Calculated properties

Calculations on GaIn5Te2Se4 [Cm] with PET-OMat-S+D3(BJ) (machine-learned potential) (remark: without LO-TO splitting) yield a highest zone-center phonon frequency of 244 cm⁻¹. Calculations on the (1 0 0) surface plane of monoclinic AlGaO3 (6.0 Å film) with DFT (PBE) yield an electron affinity of 4.09 eV.